[r2SCAN+D3(BJ)-ATM] tetragonal Cs2VF4 (space group I4/mmm, #139), (100) slab, d_slab = 4.2 Å (remark: not the ground state): conduction band minimum below the vacuum level = 0.57 eV
[HSE03] trigonal Si5C3 (space group P3m1, #156), (11-20) slab, d_slab = 6.3 Å: conduction band minimum below the vacuum level = 4.66 eV